Computed values

| Formula | Space group | System | Theory | Remark | Electron affinity [eV] |
|---|---|---|---|---|---|
| Sc2InAl3N6(10-10) surface | P31m, no. 157 | 9.8 Å thick layer | DFT-PBE | - | 2.2 |
| tetragonal scheelite bismuth vanadate(0 0 1) surface | I4_1/a, no. 88 | 5.8 Å thick layer | PBE+U | - | 4.3 |
| GeSSe | - | 2D form | PW91 | doubtful | 6.0 |
| InVC2(10-10) surface | P6_3mc, no. 186 | 5.9 Å thick layer | DFT-PBEsol | - | 4.7 |
| ZrS2 | - | neutral Zr vacancy in a sheet, 36-atom cell | DFT-PBEsol | doubtful | 5.1 |
| Ge4STeSe2 | - | 2D form | DFT (LDA) | doubtful | 3.5 |
| ordered In0.75Al0.25P(11-20) surface | P3m1, no. 156 | 4.1 Å thick layer | DFT-PBEsol | - | 3.7 |
| Pb6SeTe5(10-10) surface | P-3m1, no. 164 | 3.9 Å thick layer | DFT (r2SCAN) | - | 3.9 |